Q: What does r²SCAN give for a Si dangling bond (backed by two Si and one Ge, a model of the Pb1 centre) with added SH near the interface of SiO2/Si0.75Ge0.25(001) interface with the Si0.75Ge0.25 strained to Si (1.0 angstroms inside the Si0.75Ge0.25 from interface 1) (remark: one site in one model; the site was built around H, so may be tight; a lower structure may be missing; the passivant also bonds to other atoms; its depth differs with its charge; not checked against measurements)?
A: The binding energy of SH at the defect relative to a free SH radical (positive if bound), same charge 0 before and after is 2.32 eV, the E_b (positive = bound) vs. free SH radical, E_F = E_VBM of Si0.75Ge0.25 is 2.32 eV, the energy released on binding a free SH radical, Fermi level at the middle of the Si0.75Ge0.25 band gap is 2.32 eV and the binding energy of SH (positive for bound) referenced to the free SH radical, E_F at the conduction-band minimum of Si0.75Ge0.25 is 2.31 eV.

Task: estimate the HISS result for a Si dangling bond (backed by two Si and one O) with added SH near the interface of HfO2/SiO2 on Si(001) (bottom interface Si(001)/SiO2, no. 4, 0.5 Å on the Si side) (remark: one site in one model; the site was built around H, so may be tight; a lower structure may be missing; its depth differs with its charge; not checked against measurements).
Answer: binding energy of SH at the defect relative to a free SH radical (positive if bound), same charge 0 before and after 3.49 eV, SH dissociation energy to the free SH radical, Fermi level at the valence-band edge of silicon 3.13 eV, binding energy of SH relative to the free radical (positive = bound), Fermi energy at the Si gap centre 3.49 eV and E_b relative to an isolated SH radical (positive if bound), E_F at the conduction-band minimum of Si 3.49 eV

Task: estimate the r²SCAN result for N3≡Ga• + SH near the polar-face SiO2/Al0.25Ga0.75N interface (in Al0.25Ga0.75N, 0.6 Å from the metal-polar Al0.25Ga0.75N(0001)/SiO2 interface (no. 1)) (remark: one site in one model; the site was built around H, so may be tight; a lower structure may be missing; the passivant also bonds to other atoms; a nearby site is lower; a lower state of another sort isn't counted; its depth differs with its charge; not checked against measurements).
Answer: binding energy of SH at the defect relative to a free SH radical (positive if bound), same charge 0 before and after 2.63 eV, energy released on binding a free SH radical, Fermi level at the middle of the Al0.25Ga0.75N band gap 1.71 eV and binding energy of SH (positive for bound) referenced to the free SH radical, E_F at the conduction-band minimum of Al0.25Ga0.75N 2.63 eV

Task: estimate the HSE result for a Si dangling bond (backed by two Si and one Ge) with added SH near the interface of HfO2/SiO2 on Si0.75Ge0.25(001) strained to Si (0.5 Å into the Si0.75Ge0.25 from interface 1, its upper (001) face against SiO2) (remark: one site in one model; the site was built around H, so may be tight; a lower structure may be missing; its depth differs with its charge; not checked against measurements).
Answer: binding energy of SH at the defect relative to a free SH radical (positive if bound), same charge 0 before and after 3.19 eV, E_b (positive = bound) vs. free SH radical, E_F = E_VBM of Si0.75Ge0.25 3.19 eV, energy released on binding a free SH radical, Fermi level at the middle of the Si0.75Ge0.25 band gap 3.19 eV and binding energy of SH (positive for bound) referenced to the free SH radical, E_F at the conduction-band minimum of Si0.75Ge0.25 2.84 eV

Q: What does HISS give for a Si dangling bond (backed by three Si, a centre of the Pb family) with added SH near the interface of Si4O5N2 on Si(001) (0.9 Å into the Si from interface 1) (remark: one site in one model; the site was built around H, so may be tight; a lower structure may be missing; not checked against measurements)?
A: The binding energy of SH at the defect relative to a free SH radical (positive if bound), same charge 0 before and after is 1.11 eV, the SH dissociation energy to the free SH radical, Fermi level at the valence-band edge of silicon is 1.11 eV, the binding energy of SH relative to the free radical (positive = bound), Fermi energy at the Si gap centre is 1.11 eV and the E_b relative to an isolated SH radical (positive if bound), E_F at the conduction-band minimum of Si is 1.11 eV.